Simulation summary

alpha-LiGaO2 (space group R-3m) was studied in DD-RSH-CAM with spin-orbit coupling, where its computed DD-RSH-CAM direct–fundamental gap difference E_g,dir − E_g equals 0.23 eV.
AgCsLa2Te4 (space group #14) was studied in r²SCAN+rVV10, where its ΔH_f equals -1.46 eV per atom.
B2GeNi5 (space group #140) was studied in r²SCAN, where its magnetic moment per atom equals 0.00 Bohr magnetons per atom.
Within r²SCAN, Rb4Nb12O19 (space group I4/mmm) is found to have a computed band gap of 0.00 eV.
Within HSE06, Cu2GeSe4Sr (space group #152) is found to have a computed band gap of 1.61 eV.
Within r²SCAN+U, Al3NiO16V4 (space group #2) is found to have a ΔH_f of -2.50 eV per atom.
Within r²SCAN, Ag3PSe4 (space group Pmn21) is found to have an optical dielectric constant calculated with r2SCAN of 8.21.
Within r²SCAN, C8Lu6Nb3 (space group #1) is found to have a density of 9.73 g/cm³, an E_hull (compound itself excluded from the hull) of -6 meV/atom, a crystal binding energy relative to isolated atoms of 6.88 eV per atom and a N(E_F) of 0.14 per eV per atom.